Calculated properties

Zr3CuAl3Ge2 (P-62m), neutral Va_{Al} center, 27-atom cell / TM / density of states within about 0.4 eV of the Fermi level: 0.518 states/eV per atom
Ba3Zr2TaO9 (P-3m1) / HSE06 / density of states within about 0.4 eV of the Fermi level: 0.173 states/eV per atom
Ta2WMoSe8 (P1), neutral Mo_{Se} center (site 7 of 8), 24-atom cell / r²SCAN / density of states within about 0.4 eV of the Fermi level: 0.322 states/eV per atom
A15 Mo3Ir, Bi_{Mo} center, 1 in 24 / r²SCAN+SOC / density of states within about 0.4 eV of the Fermi level: 0.973 states/eV per atom
Ti4InN2S (P-6m2) / AM05 / density of states within about 0.4 eV of the Fermi level: 0.500 states/eV per atom
W (Im-3m), La substituting for W, 1 in 32 / BEEF-vdW / density of states within about 0.4 eV of the Fermi level: 0.491 states/eV per atom
Pt2CuAl3 (P-4m2), Ge_{Al} center (next to 4 Pt), 1 in 12 / r²SCAN / density of states within about 0.4 eV of the Fermi level: 0.371 states/eV per atom
V6CoRh (Pm-3) / PBEsol / density of states within about 0.4 eV of the Fermi level: 0.995 states/eV per atom
TaSn2S4Se2 (C2/m), neutral Se_{i} center, 27-atom cell / r²SCAN+SOC / density of states within about 0.4 eV of the Fermi level: 0.246 states/eV per atom
LaIr2Ge (I4_1/amd), Si_{Ge} center, 25% Si / rVV10 / density of states within about 0.4 eV of the Fermi level: 0.409 states/eV per atom
Pt5Pd3 (R-3m), Au_{Pd} center, 1 in 12 / r²SCAN / density of states within about 0.4 eV of the Fermi level: 1.505 states/eV per atom
Mn2IrCo2PtGa2 (P-4m2), neutral Ir_{Co} center (site 2 of 2), 32-atom cell / BEEF-vdW / density of states within about 0.4 eV of the Fermi level: 0.394 states/eV per atom / spin polarisation near the Fermi level: 61.79 % / net spin moment of the cell: 36.39 μB / largest spin moment on one atom: 3.304 μB
Y3Pd12Ag (P4/mmm), neutral Va_{Pd} center (site 1 of 5), 32-atom cell / PBEsol / density of states within about 0.4 eV of the Fermi level: 0.690 states/eV per atom
Hf3Zr3C2N4 (P3m1), Ge_{C} center (next to 6 Zr), 1 in 6 / HSE06 / density of states within about 0.4 eV of the Fermi level: 0.233 states/eV per atom
Ag2GaGeTe4 (I-4) / LDA / density of states within about 0.4 eV of the Fermi level: 0.317 states/eV per atom
L11 PdAg, neutral Va_{Ag} center, 32-atom cell / r²SCAN+D3(BJ)-ATM+SOC / density of states within about 0.4 eV of the Fermi level: 0.483 states/eV per atom
TaWGeSi3 (P4mm), vanadium incorporated on the W sublattice, 1 in 4 / r²SCAN / density of states within about 0.4 eV of the Fermi level: 0.249 states/eV per atom
PuOsB4 (Cmmm) / r²SCAN-L (remark: not the ground state) / density of states within about 0.4 eV of the Fermi level: 0.482 states/eV per atom / spin polarisation near the Fermi level: 52.31 % / largest spin moment on one atom: 4.487 μB
HfPdNiAl (P6_3mc) / HSE06 / density of states within about 0.4 eV of the Fermi level: 0.422 states/eV per atom
IrPb4 (P4/nbm) / SCAN+rVV10 / density of states within about 0.4 eV of the Fermi level: 0.465 states/eV per atom
La4IrPdTe2 (P2/m) / vdW-DF3-opt2 / density of states within about 0.4 eV of the Fermi level: 0.619 states/eV per atom
Au4Ag3Al (P4/mmm), neutral Ag_{Au} center (13-fold site), 32-atom cell / AM05 / density of states within about 0.4 eV of the Fermi level: 0.275 states/eV per atom
φ-AgIn2, Ti_{In} center, 1 in 16 / PBEsol / density of states within about 0.4 eV of the Fermi level: 0.483 states/eV per atom / spin polarisation near the Fermi level: 6.76 % / net spin moment of the cell: 0.688 μB / largest spin moment on one atom: 0.611 μB
TiSnS3Se (Imm2) / r²SCAN / density of states within about 0.4 eV of the Fermi level: 0.145 states/eV per atom
titanium trialuminide (I4/mmm), Hf_{Ti} center (site 1 of 2), 12.5% Hf / PBEsol / density of states within about 0.4 eV of the Fermi level: 0.377 states/eV per atom
NbWTi2O8 (Cmm2) / r²SCAN / density of states within about 0.4 eV of the Fermi level: 0.396 states/eV per atom
TaMo23Ir8 (I-4m2) / optPBE-vdW / density of states within about 0.4 eV of the Fermi level: 1.072 states/eV per atom
ScTe2 (C2/m), In_{Sc} center, 1 in 10 / HSEsol (remark: doubtful: the cells may differ in a second way, such as a distortion that only some of them made, so their differences needn't come from the stated change) / density of states within about 0.4 eV of the Fermi level: 0.103 states/eV per atom
ZrVAg (P4/nmm) / HSE06 / density of states within about 0.4 eV of the Fermi level: 0.658 states/eV per atom
Y2PdAu3Ga4 (P-4m2), neutral Au_{Y} center, 30-atom cell / r²SCAN+SOC / density of states within about 0.4 eV of the Fermi level: 0.397 states/eV per atom
Cu10Sn3 (P63/m) / LDA / density of states within about 0.4 eV of the Fermi level: 0.232 states/eV per atom
infinite-layer SrCuO2 (P4/mmm), La_{Sr} center, 1 in 8 / PBEsol / density of states within about 0.4 eV of the Fermi level: 0.170 states/eV per atom